Computed values

We ran DFT (r2SCAN) on samarium oxyfluoride (Pnma, orthorhombic) (remark: 4f levels left out) and found that its linear pressure coefficient of E$_g$ is 11.4 meV/GPa, its calculated ∂E$_g$/∂(ln V) is -1.51 eV, its calculated V(∂E$_g$^dir/∂V) is -2.41 eV and its bulk modulus is 133 GPa. We ran r2SCAN+rVV10 on BaSr$_2$MgSe$_4$ (Cmcm, orthorhombic) and found that its linear pressure coefficient of E$_g$ is -34.7 meV/GPa, its calculated ∂E$_g$/∂(ln V) is 1.46 eV, its calculated V(∂E$_g$^dir/∂V) is 1.15 eV and its bulk modulus is 42.1 GPa. When YGaF$_6$ (C2/m, monoclinic) is calculated with r2SCAN+rVV10, the linear pressure coefficient of E$_g$ is 28.4 meV/GPa, the calculated ∂E$_g$/∂(ln V) is -1.04 eV, the calculated V(∂E$_g$^dir/∂V) is -1.47 eV and the bulk modulus is 36.7 GPa. We ran r2SCAN+rVV10 on Ba$_5$As$_3$ (P6$_3$/mcm, hexagonal) and found that its linear pressure coefficient of E$_g$ is 34.6 meV/GPa, its calculated ∂E$_g$/∂(ln V) is -1.02 eV, its calculated V(∂E$_g$^dir/∂V) is -1.04 eV, its logarithmic volume derivative of the magnetic moment is 0.03 and its bulk modulus is 29.5 GPa. When C$_{15}$H$_6$CuN$_7$S (Pmn2$_1$, orthorhombic) is calculated with r2SCAN+rVV10, the linear pressure coefficient of E$_g$ is -47.0 meV/GPa, the calculated ∂E$_g$/∂(ln V) is 0.76 eV, the calculated V(∂E$_g$^dir/∂V) is 0.72 eV and the bulk modulus is 16.2 GPa. We ran r2SCAN+rVV10 on BaAg$_2$SnTeSe$_3$ (P1, triclinic) and found that its linear pressure coefficient of E$_g$ is -89.1 meV/GPa, its calculated ∂E$_g$/∂(ln V) is 2.64 eV, its calculated V(∂E$_g$^dir/∂V) is 2.64 eV and its bulk modulus is 29.6 GPa. We ran r2SCAN+rVV10 on TlLuSe$_2$ (R-3m, rhombohedral) and found that its linear pressure coefficient of E$_g$ is -34.5 meV/GPa, its calculated ∂E$_g$/∂(ln V) is 1.66 eV, its calculated V(∂E$_g$^dir/∂V) is 0.05 eV and its bulk modulus is 48.1 GPa. We ran r2SCAN+rVV10 on C$_{32}$H$_{20}$Cu$_2$Mo$_4$N$_4$O$_{17}$ (P-1, triclinic) and found that its linear pressure coefficient of E$_g$ is -39.4 meV/GPa, its calculated ∂E$_g$/∂(ln V) is 0.73 eV, its calculated V(∂E$_g$^dir/∂V) is 0.51 eV and its bulk modulus is 18.5 GPa.